Simulation summary

crystal & symmetry & functional & remark & energy of formation [eV per atom] \\
\hline
rhombohedral As3 Ca2 Cd2 K1 & R-3m & hybrid DFT (HSE06) & doubtful: it includes the strain energy of another functional's geometry & -0.79 \\
cubic Ca6 F1 N1 Sn2 & Fm-3m & SevenNet-0 (machine-learned potential) & - & -1.29 \\
orthorhombic Pt1 V2 & Fmmm & hybrid DFT (HSE06) & - & -0.42 \\
rhombohedral ordered MgSe0.4Te0.6 & R3m & DFT (LDA) & - & -0.98 \\
orthorhombic Pd1 Si2 Zr2 & Immm & DFT (PBEsol) & - & -1.02 \\
monoclinic Ca3 Pt6 Sc2 Y1 & C2 & DFT (r2SCAN) & - & -1.09 \\
cubic Cu1 Ir2 Pt1 & Fm-3m & RPA@r²SCAN & - & 0.30 \\
hexagonal Al1 B8 Mg2 Ta1 & P6/mmm & AM05 & - & -0.32 \\